Calculated properties

compound  symmetry  case  functional  WF [eV]
LaRh4In6 (001) surface  I-42m  d_slab = 14.9 Å  r2SCAN  4.15
Ti3TaMn2 (110) surface  P4/mmm  d_slab = 8.4 Å  r2SCAN  4.54
V8Au (100) surface  I4/mmm  d_slab = 4.4 Å  HISS  3.64
YIrGe (010) surface  Pnma  d_slab = 4.3 Å  PBEsol  3.34